AlHg₃La in I4mm (-1% biaxial strain in the (001) plane) was studied in HSEsol, where its mean atomic volume equals 23.1 Å³/atom.
Within HSE06 hybrid DFT, As₂Ga₂P₂SiZn in Fmm2 is found to have a calculated E_gap of 1.94 eV.
hafnium germanate in I4₁/amd was studied in r2SCAN meta-GGA, where its isotropic shear modulus μ (Hill approximation) equals 98.19 GPa, its Hill-averaged Young's modulus equals 257.3 GPa, its elastic stiffness coefficient c11 equals 403.9 GPa, its elastic stiffness coefficient c12 equals 89.58 GPa and its elastic stiffness coefficient c13 equals 149.4 GPa.
Within HSE06 hybrid DFT, GeMn₂Pt in P4/mmm is found to have an incompressibility of 109 GPa.
Within r2SCAN meta-GGA, N₄Nb₂TiW in P3m1 is found to have a DOS near EF (about ±0.2 eV) of 0.274 states/eV per atom.
Au₂RbTe₂Tl in C2/m was studied in r2SCAN meta-GGA, where its frequency of the highest optical mode at Γ in the computed cell equals 147.0 cm^-1.
Within DFT (PBEsol), ScTiInAl in I4/mmm is found to have an elastic stiffness coefficient c13 of 66.83 GPa, an elastic stiffness coefficient c33 of 140.5 GPa, an elastic stiffness coefficient c44 of 80.19 GPa, a maximum site-projected spin moment of 0.748 μ_B, a Poisson's ratio (Hill) of 0.239 and a longitudinal sound speed in the polycrystalline material of 5.655 km s⁻¹.
Within r2SCAN-L, TiHf in P4/mmm is found to have a mean atomic volume of 19.7 Å³/atom.
Cu₇Te in Fm3̄m was studied in optB88-vdW, where its enthalpy of formation equals 0.19 eV per atom.
Within PBEsol+DMFT, HfMoTe4 in P2 is found to have a maximum dynamically screened moment of a d shell in the paramagnetic state of 0.380 μ_B, a max. d-shell μ_inst of 1.848 μ_B and a m*/m_band of 1.171.
Al₂CuMo₃ in Pm (on the lattice of Ti3CuAl2) was studied in HSE06 hybrid DFT, where its DOS near EF (about ±0.2 eV) equals 0.529 states/eV per atom.
Within DFT (PBEsol), AlNbPd₂ in P4/mmm (at 8 GPa) is found to have a DOS near EF (about ±0.2 eV) of 0.566 states/eV per atom and a mean carrier speed at the Fermi energy of 4.845 10⁵ m/s.
Within DFT (PBEsol), MoV₆ in R3̄ (+3% biaxial strain in the (0001) plane, other dimensions held) (remark: without LO-TO splitting) is found to have an ω_max(Γ) of 226 cm^-1.
N₂NbTa in P6̄ (on the lattice of TaWN2) was studied in r2SCAN+SOC, where its DOS near EF (about ±0.4 eV) equals 0.143 states/eV per atom.
MgCd2Zn2S5 in Imm2 (+0.5% biaxial strain in the (001) plane) was studied in HSE06 hybrid DFT, where its mean atomic volume equals 22.7 Å³/atom.
Cu₄Ni₂Sb₃Sn₃ in R32 (+2% biaxial strain in the (11-20) plane) was studied in HSE06 hybrid DFT, where its calculated E_gap equals 0.00 eV.